Q: What does WC give for TiVP4O14 in P1?
A: The maximum local spin moment is 0.980 Bohr magnetons.

Task: estimate the DFT-PBEsol result for InGaAl6As8 in P1 (remark: doubtful).
Answer: electron effective mass 0.10 m₀

Task: estimate the RPBE+D3 result for Se-site Sb (Sb_Se) (next to 3 In) in InGaSe2 in R3m (1 out of 14).
Answer: theoretical E_LUMO − E_HOMO 0.000 eV

Task: estimate the DFT-PBE result for TaNb2Co8Ni in Pmm2.
Answer: cell length a 3.628 Å, unit-cell parameter b 3.655 Å and unit cell dimension c 10.96 Å